| crystal | symmetry | method | result |
|---|---|---|---|
| C12H8CoCuN8O4 | C2/c | hybrid DFT (HSE06) | theoretical band-gap energy 2.98 eV |
| BaSrCu2Sn4 | Amm2 | DFT (r2SCAN) | unsigned quadrupole coupling constant (QCC) of Sr 11.0 MHz; highest zero-field quadrupole resonance frequency of the Sr nuclei 1.79 MHz |
| Zr₃NbTe₈ | R-3m | r2SCAN+rVV10 | perceptual lightness L* 59; CIELAB a* (+ red, − green) 8; CIELAB yellow-blue coordinate b* -2; colour coordinate C* (CIELAB) 8 |
| LaMnInTe₃ | Cmcm | r2SCAN+rVV10 | energy separation to the next valence band of the same spin 0.26 eV |
| BiCu₃Mn₄O₁₂ | Im-3 | r2SCAN+U | ΔE_f -1.51 eV atom⁻¹ |
| Ba₂MgZn₃Ga₄ | P-4m2 | DFT (r2SCAN) | optical reflectivity R at 450 nm 54 %; optical reflectivity R at 550 nm 53 %; optical reflectivity R at 633 nm 48 %; optical reflectivity R at 650 nm 50 % |
| Na4Mn3TaS8 | R-3m | DFT (r2SCAN) | plasma energy 1.57 eV; v_F,rms 2.39 ×10⁵ m/s; ρλ 51.5 ×10⁻¹⁶ Ω m²; smallest principal plasma frequency 0.56 eV; maximum plasma energy ħω_p 1.89 eV; resistivity scaling figure of merit ρλ for the best axis 36.6 ×10⁻¹⁶ Ω m² |
| Co₂RhAl₈ | Immm | DFT (r2SCAN) | (ρλ)_max (worst transport axis) 31.0 ×10⁻¹⁶ Ω m² |
| SrTe2 | I4/mcm | r2SCAN+rVV10 | Pugh's ductility index (B/G) 1.63; longitudinal elastic wave velocity (v_l) 3.49 km/s; shear-wave speed c_s 2.03 km/s; average sound velocity 2.25 km/s; Θ_D 206 K; minimum lattice thermal conductivity κ_min 0.40 W/mK |
| HfZn₃ | Cmcm | DFT (r2SCAN) | bandwidth of hyperbolic dispersion 0.00 eV; mean interband ε″ (800–2500 nm) 28 |
| TiWO₄ | Cmmm | r2SCAN+U | DOS effective mass m_d* of the conduction band 1.6 m_e; effective density of states for electrons at T = 300 K 5.3e+19 per cm³; separation between the lowest conduction band and the next one of the same spin 0.00 eV; effective mass of a hole (m*_h) 1.2 m_e; effective hole mass for density of states calculations 1.9 m_e; effective density of states at the valence band edge at 300 K 6.7e+19 per cm³ |
| Zn₂ScO₂(PO₄) | C2/c | DFT (r2SCAN) | electron effective mass along an axis tilted 12 degrees from [101] 0.45 m_e; electron effective mass along an axis tilted 22 degrees from [10−1] 0.46 m_e; electron effective mass along the b axis 0.51 m_e |